Computed values

compound & symmetry & theory & result \\
\hline
Cs3RbPd2Se4 & C2 & DFT (PBEsol) & compression modulus 29 GPa \\
orthorhombic PtNO2F6 & Cmmm & r2SCAN+rVV10 & electronic density of states near the Fermi level (within about 0.2 eV) 0.514 states/eV per atom; DOS spin polarization near EF -93.45 %; maximum site-projected spin moment 0.423 Bohr magnetons \\
Ba4SbTe2Br & I4/mmm & DFT (PBEsol) & ΘD (elastic) 172.0 K \\
MgPd2Cd3 & P6/mmm & HSEsol & lowest ω_opt(Γ) (< 0 if imaginary) -44.37 1/cm \\